formula & symmetry & case & theory & remark & result \\
\hline
WSi2 (tungsten silicide) & I4/mmm, #139 & C11b crystal held at P = −2 GPa (hydrostatic tension) and sheared along [1-11] on (110), stress and strain given as increments from the hydrostatic state, all other stress increments relaxed to zero & DFT-r2SCAN & - & ΔV/V0 at shear strain γ = 1.4% 0.0 %; ΔV/V0 at shear strain γ = 3.5% 0.1 %; ΔV/V0 at shear strain γ = 7% 0.3 %; ΔV/V0 at shear strain γ = 10.5% 0.7 %; ΔV/V0 at shear strain γ = 14% 1.3 %; ΔV/V0 at shear strain γ = 17.5% 2.0 % \\
gaseous [AlMe2(OiPr)]2 & - & name: isopropoxodimethylaluminium dimer & ωB97X-D3(BJ) & - & lowest Al Hirshfeld atomic charge 0.47 e; highest Hirshfeld charge on any Al atom 0.48 e; Hirshfeld partial charge on each Me ligand -0.22 e; Hirshfeld charge on each isopropoxo ligand -0.03 e \\
CH3OH* dissociation to CH3O* + H* on F/Mo(110) with 10.7 F atoms/nm² & - & periodic surface cell of 1.12 square nanometres & RPBE//rev-vdW-DF2 & the layer has a lower arrangement that the search missed; the barrier may be too high, as the path starts above the reactants' lowest state; counts from the reactant's rearranged layer; the top may be too high, as its layer is in a higher form than the reactant's; any barrier to entering the layer is left out & Ea,app (from the gas-phase reactant) 0.91 eV \\
clean Cu(111) & - & reaction [C11H19O2]* + Hf(NMe2)4 → NMe2* + [C11H19O2]Hf(NMe2)3* (Hf(NMe2)4 = tetrakis(dimethylamido)hafnium) at a full inhibitor layer of 2,2,6,6-tetramethyl-3,5-heptanedione (enol) (bound by Hthd → C11H19O2* + ½ H2; 1.3 per nm²), 1.48 nm² surface unit cell, gas-phase pressure of 10 Pa & transition-state theory on rev-vdW-DF2//r²SCAN+rVV10 & not checked against measurements; a product has no bond to the surface, and might desorb; an unconfirmed saddle; with estimated vibrations & log10 kr (reverse reaction, kr in s⁻¹) at 250 °C 5.5 \\
gas-phase dissociation VCl3(OEt) → VCl3 + OEt & - & - & ωB97M-V//ωB97X-D3(BJ) & not checked against measurements; a structure keeps a stray imaginary mode & bond dissociation energy at 0 K 3.08 eV \\
splitting of a free POCl2 molecule into neutral POCl and Cl fragments & - & - & CCSD(T)//ωB97X-D3(BJ) & not checked against measurements & bond dissociation energy at 0 K 1.53 eV \\
the gas-phase silylation SiH3N(CH3)2 + SiH2Cl2 → SiH3SiHCl2 + HN(CH3)2 & - & - & PBE0-D3(BJ)//ωB97X-D3(BJ) & not checked against measurements & heat of reaction ΔH at 298 K 36.1 kJ mol⁻¹ \\
bare C54-TiSi2(001) & - & B atom (bonded to 3 F, and to Si of the surface) of intact adsorbed BF3, coverage 0.64 per nm² & r²SCAN+rVV10 & the thin slab distorts; the surface is metastable, as it has a lower form & minimum bond distance r_min(B–F) 1.35 angstrom; length of the longest boron–fluorine bond 1.49 angstrom; B–Si bond length to the surface 2.06 angstrom; vertical offset Δz from the highest non-H atom of the pre-adsorption surface 1.9 angstrom \\
ring opening of adsorbed cyclo[C(CH3)(O)CHCHCHCH] to CH3C(O)CHCHCHCH* on Rh(211) & - & - & optB88-vdW//rev-vdW-DF2 & not checked against measurements & reaction energy with each species adsorbed separately -0.34 eV \\
breakup of the loosely bound anionic complex HfF2(NH3)⁻ into free F⁻ and neutral HfF(NH3) in vacuum & - & - & ωB97M-V//ωB97X-D3(BJ) & not checked against measurements & fragmentation energy at 0 K 3.55 eV \\
alpha-aluminum(III) oxide & R-3c, #167 & C_O-H_i associate, charge 0, spin 1/2, about C1 symmetry, nucleus: O with 4 Al at 1.84 to 2.04 Å, 2.59 Å from the atom with the most spin & DFT-HSE06 & - & Np↑ − Np↓ in the atom's PAW sphere 0.032 electrons \\
monoclinic zirconium(IV) oxide & - & Ti_Zr defect, charge +1, spin 1/2, about C1 symmetry, nucleus: Zr with 7 O at 2.04 to 2.26 Å, 2.26 Å from the atom with the most spin & r²SCAN on HSE06 geometries & hardly checked against measurements for such a metal; a lower, rearranged state exists; the isotropic part is numerically unsure by about 3 MHz; the isotropic part lacks core polarization; in a test radical the isotropic part was over 25% off the all-electron value & isotropic hyperfine parameter a for zirconium-91 7.75 MHz \\
gas-phase reaction Ir(hfac)(CO)2 → Ir(CF3)(CO)2 + CF3C(O)CHCO & - & hfac: hexafluoroacetylacetonate & RPBE//PBE0-D3(BJ) & the same calculation in ωB97M-V missed its lab check on main-group barriers; a bond opens before this saddle, over an unknown barrier & activation enthalpy ΔH‡ at 298 K, one step 228.2 kJ mol⁻¹ \\
the reactant complex of the gas-phase reaction Ru(dmpd)2 + Si(OH)4 → Ru(OSi(OH)3)(dmpd) + Hdmpd & - & singlet; second reactant: a molecular model of a silanol, in a model with no Si-H; surface modeled: silica; Hdmpd: 2,4-dimethyl-1,3-pentadiene, dmpd: 2,4-dimethylpentadienyl & ωB97M-V//ωB97X-D3(BJ) & not checked against measurements & enthalpy at 298 K with respect to the infinitely separated reactants -34.7 kJ mol⁻¹ \\
clean Ru(0001) & - & reaction [C2H4S2]H* + Ru(EtCp)2 → [C2H4S2]Ru(EtCp)* + EtCpH (Ru(EtCp)2 = bis(ethylcyclopentadienyl)ruthenium) at a full inhibitor layer of 1,2-ethanedithiol (bound by ethanedithiol → C2H5S2* + ½ H2; 3.2 per nm²), 1.57 nm² surface unit cell, gas-phase pressure of 10 Pa & transition-state theory on rev-vdW-DF2//r²SCAN+rVV10 & not checked against measurements; with estimated vibrations & log k (base 10, k in s⁻¹) for the surface reaction from the adsorbed state at 250 °C -3.6 \\
3C-SiC & F-43m & Ga migration by the interstitial mechanism, path: the lowest for long-range travel, charge +3 & DFT-PBEsol & a rival form or path lies close; not checked against measurements & activation volume for migration (positive when the barrier increases with pressure) 1.7 Å^3; strain derivative of the migration barrier for biaxial strain in the (001) plane (tensile positive) -31 meV/%; lower limit over orientations of the slope of hopping barrier versus tensile strain, uniaxial loading along [110] -56 meV/%; (∂Em/∂ε)_max over orientations, uniaxial stress along [110], tension positive 22 meV/% \\
amorphous Si3N4 with 4.3 NH2 and 4.3 NH per nm² & - & reaction Ru(C6H6)(chd) → Ru(C6H6)* + chd (Ru(C6H6)(chd) = (benzene)(1,3-cyclohexadiene)ruthenium), 1.16 nm² cell, gas at 10 Pa & transition-state theory on optB88-vdW//r²SCAN+rVV10 & r2SCAN+rVV10 missed its lab check on sticking probabilities; a lower path may exist; an upper limit; from a constrained structure, not a true saddle; its edge-sharing tetrahedra may be unusually reactive; one patch of a glass that a learned potential made; the slab has a lower form; with estimated vibrations & Arrhenius activation energy at 250 °C, relative to the adsorbed state 2.44 eV; log k (base 10, k in s⁻¹) for the surface reaction from the adsorbed state at 250 °C -10.2; lg of the reactive collision probability at the surface at 250 °C -19.2 \\
a (100) superlattice of anatase TiO2 and GeO2 & - & 1 and 1 cation planes in turn, stress-free & HSE06 on r²SCAN+rVV10 geometries & not checked against measurements & energy relative to 0.5 anatase TiO2 + 0.5 rutile GeO2 137.5 meV per formula unit \\
missing oxygen atom in amorphous In-Zn oxide with an In-to-Zn atomic ratio of 1:2 & - & site average & HSE06 (relaxed in HSE06) & a learned potential made the glass; not checked against measurements & lowest one-hop vacancy diffusion barrier, q = +2 0.47 eV \\
the aqueous cleavage of the Si-O bond of Si(OH)2F-OSi(OH)3 (a cluster model of SiO2) by water (helped by H2PO4⁻) & - & 3 further explicit waters, etchant at 1 mol/L, associative path & r²SCAN-D4/SMD//B3LYP-D4 & this method missed its lab check & free energy of the pre-reaction complex with respect to the isolated reactants at 25 °C -30.4 kJ mol⁻¹; first transition-state free energy referenced to the reactants at infinite separation (silicon–oxygen bond formation, 25 °C) 15.8 kJ mol⁻¹; ΔG(INT1, adduct) at 25 °C relative to separated reactants 5.4 kJ mol⁻¹; free energy of intermediate 2 (an adduct) with respect to the isolated reactants at 25 °C 16.1 kJ mol⁻¹; ΔG(TS3, H transfer) vs. separated reactants at 25 °C 29.0 kJ mol⁻¹; G_rel of the 3rd intermediate (adduct, T = 25 °C, zero at isolated reactants) 28.6 kJ mol⁻¹ \\
a free-standing (001) film of 6 cation layers cut from monoclinic (P21/c) Hf0.5Zr0.5O2 & - & Hf and Zr in alternate planes, with 1 × (O replaced by 2 Cl) on each face per 27 Å² cell & PBEsol on r²SCAN+rVV10 geometries & not checked against measurements & E_surf (mean of both faces, relative to the crystal and free HCl and H2O at 0 K) 0.66 J m⁻²; formation energy relative to bulk monoclinic P21/c and gas-phase HCl and H2O at 0 K 183.9 meV per cation; energy of the parent bulk crystal relative to the bulk monoclinic (P21/c) phase 0.1 meV per cation; reaction energy relative to the bare film per O replaced by 2 Cl, consuming HCl and releasing H2O (negative if favorable) -1.586 eV; absolute vacuum-level difference between the two surfaces 0.37 eV \\
Cl occupying the oxygen site in amorphous 2:2:1 In-Ga-Zn oxide & - & charge -1, as a chloride ion, with two electrons trapped near it, with Cl bonded to Zn at 2.35 Å, In at 2.59 Å, In at 2.75 Å & DFT-r2SCAN & a learned potential made the glass; in a larger cell the conduction band may take its electrons & maximum harmonic wavenumber ν̃_max of the defect atoms, host held fixed 243 cm^-1; q_Bader of that Cl -0.69 e \\
antipolar orthorhombic Pbca HfO2 & - & in-plane cell vectors of the polar phase's (011) plane scaled by -1% biaxial strain, own orientation of lowest energy & DFT-r2SCAN & not checked against measurements & ΔE relative to the polar Pca2_1 film -19.2 meV per formula unit \\
CH2N_ads → CH2_ads + N_ads on silicon-terminated TaSi2(10-12) & - & - & harmonic transition-state theory on rev-vdW-DF2 & this method missed its lab check on barriers; the surface itself rearranges & base-10 logarithm of the forward reaction rate constant in s⁻¹ at 200 °C 4.1; base-10 logarithm of the forward reaction rate constant in s⁻¹ at 300 °C 5.6; base-10 logarithm of the forward reaction rate constant in s⁻¹ at 400 °C 6.8; common logarithm of the rate constant of the back reaction in s⁻¹ per site, at 300 °C and unit coverages 0.5 \\